Calculated properties

[r2SCAN on r2SCAN+rVV10 geometries] isolated slab of 8 cation layers cleaved from bulk Fm-3m fluorite CeO2 parallel to (110), double-sided H2O adsorption, 4 per side per 42 Å² cell (remark: not checked against measurements): energy relative to the bulk cubic (fluorite, Fm-3m) phase and free H2O at 0 K = -82.4 meV per cation